Calculated properties

Calculations on CH$_{3}$CH(CH$_{3}$)CH$_{3}$* dissociation to CH$_{3}$C(CH$_{3}$)CH$_{3}$* + H* on the TiN(100) surface exposing both N and Ti with optB88-vdW//rev-vdW-DF2 (remark: not checked against measurements) yield a Δ$_{r}$E for separately adsorbed species of 0.97 eV.
Calculations on gaseous Co(CO)2(NO)(OH2) (name: aquadicarbonyl(nitrosyl)cobalt) with ωB97M-V//ωB97X-D3(BJ) (remark: spin-contaminated) yield a proportion of Co 3d character in the vertically ionised molecular orbital of 88 %, a proportion of O 2p character in the vertically ionised molecular orbital of 5 % and an RMS radius of the orbital vacated by vertical ionization of 1.0 Å.
Calculations on an O atom (bonded to 1 Ga and 3 Zn; 3.45 Å from the defect) at interstitial H (charge -1; as a hydroxyl; nearest metals Zn at 2.5 Å, Zn at 2.7 Å, Zn at 2.8 Å, Ga at 2.9 Å and Ga at 3.0 Å) in amorphous gallium zinc oxide with an atomic Ga:Zn ratio of 1:2 with DFT (r2SCAN) (remark: such values missed their lab check; a learned potential made the glass; it may ionize in a larger cell; metals trap two of the electrons, and in HSE06 such forms are almost never as stable as charge +1) yield a ¹⁷O QCC (C_Q) of -2.43 MHz and a η$_{Q}$ of 0.88.
With ωB97M-V/SMD//B3LYP-D4 with 12 explicit outer waters, we obtain for the aqueous equilibrium [VOF2(OH)(H2O)2] ⇌ [VO2F2]⁻ + 2 H2O + H⁺ (remark: this method missed its lab check; the method's mean absolute error on like measurements is 1.6 log units; a species may have a lower form) an acid ionization constant (pK_a) at 25 °C of 0.7 and a Δ$_{r}$G⦵(25 °C) of 4.2 kJ/mol.
Calculations on Ni/Si-terminated NiSi(111) with one Si atom in the outermost plane replaced by O (indexed with b < a < c, O off-site after relaxation) with rev-vdW-DF2 yield an O height above the topmost atoms of the clean surface of 0.57 Å, an O displacement from the ideal lattice site of 2.26 Å, a closest oxygen–silicon contact distance of 1.62 Å, a closest oxygen–nickel contact distance of 1.86 Å, a q$_{Bader}$(O) of -1.30 e and a largest atomic displacement in the host lattice of 0.62 Å.
Calculations on an ordered monolayer of the carboxylic acid C12H24O3 (R-COOH → RCOO* + H*, R = 11-hydroxyundecyl, H* on a surface anion) on bare (0001) surface of α-Al$_{2}$O$_{3}$ with BEEF-vdW on rev-vdW-DF2 geometries (remark: this kind of calculation missed its lab check) yield a surface density that minimises the energy per adsorbed molecule (2.56, 3.41 and 5.11 compared) of 3.41 molecules/nm².
Calculations on the gas-phase reaction B(OEt)3 → B(OH)(OEt)2 + C2H4 with transition-state theory on r2SCAN-D4//PBE0-D3(BJ) (remark: not checked against measurements) yield a log10 of the high-pressure-limit unimolecular rate constant k∞ in s⁻¹ at 200 °C of -14.2, a log10 of the high-pressure-limit unimolecular rate constant k∞ in s⁻¹ at 300 °C of -9.2 and a log10 of the high-pressure-limit unimolecular rate constant k∞ in s⁻¹ at 400 °C of -5.7.
With r2SCAN ΔSCF, we obtain for the nearest metal to an H on metal at an O vacancy holding one H (charge +1) in amorphous oxide with a metal composition of In:Ga:Zn = 5:1:3 (remark: not checked against measurements; a learned potential made the glass; some sites aren't minima in HSE06; some sites include a lasting rearrangement of the glass) a 1σ spread of the In 3d core-level binding-energy shift over 6 sites where that atom is In of 0.30 eV.
Calculations on an adlayer of atomic Cl on Mo(321) (1.11 nm² cell) with optB88-vdW//rev-vdW-DF2 yield an adlayer formation energy per adsorbate at 12.6/nm², with gas-phase Cl$_{2}$ as the reference state of -2.33 eV and an adlayer formation energy per adsorbate at 13.5/nm², with gas-phase Cl$_{2}$ as the reference state of -2.19 eV.
Calculations on an Au substitutional on Zn (Au$_{Zn}$) in rhombohedral ZnInGaO$_{4}$ [R3m, rhombohedral] with DD-RSH-CAM (remark: a charge may not be stable; a further charge may be stable; this method missed its lab check) yield a maximum stable charge state, q$_{max}$ of 2 e.
With HISS, we obtain for Ru in an interstitial position (Ru$_{i}$) in baddeleyite-type HfO$_{2}$ (total magnetic moment 1 μB for q = +3 and 2 μB for q = +2) (remark: a lower electronic state was found; the spin is unsure; the host also self-traps holes; such barriers missed their lab check, and real ones can be far lower) a ΔE$_{b}$ for hole capture, q = +2 (classical, from potential energy curves along the configuration coordinate) of 0.24 eV and a Marcus barrier height for hole trapping at the defect with charge +2 of 0.01 eV.
With PBEsol on r2SCAN geometries, we obtain for Pd on Al's site at the antiphase boundary on (110) in RuAl [Pm-3m] (with a shift of 1/2[1-11], after sliding sideways from the ideal structure) (remark: not checked against measurements) an E$_{seg}$ at the site nearest the fault plane, negative for binding of -0.478 eV.
Calculations on Pca2₁ ZrO$_{2}$ with 9.38% Ge on the cation sites (zero stress, one Zr$_{29}$Ge$_{3}$O$_{64}$ special quasirandom structure (SQS)) with DFT (LDA) (remark: not checked against measurements) yield an average high-frequency dielectric constant ε$_{∞}$ of 5.41.
Calculations on wurtzite Al0.75Sc0.25N with La on 16.7% of the cation sites ((0001) film at +2% biaxial strain, one quasi-random Al28Sc12La8N48 cell) with r2SCAN+rVV10 (remark: not checked against measurements) yield an ε$_{11}$^S (static, ⊥ c) of 13.23 and a static relative permittivity ε$_{r}$ along c at constant strain of 17.10.
Calculations on the gas-phase dissociation ZnMe(StBu) → ZnMe + StBu with B2GP-PLYP-D3(BJ)//ωB97X-D3(BJ) (remark: not checked against measurements) yield a bond dissociation energy (BDE) at 0 K of 3.47 eV.
Calculations on the gas-phase ligand exchange VOCl3 + Zn(C2H5)2 → VO(C2H5)Cl2 + Zn(C2H5)Cl with ωB97X-D3(BJ) yield a r_V–C (new bond in product 1) of 1.98 Å, a first-product Mayer bond order for the newly created V–C bond of 1.10, a V Hirshfeld charge (first product) of 0.46 e, a new Zn–Cl bond length in the second product of 2.11 Å, a Mayer bond order (MBO) of the newly formed Zn–Cl bond in the second product of 1.02 and a Hirshfeld charge on Zn in the second product of 0.50 e.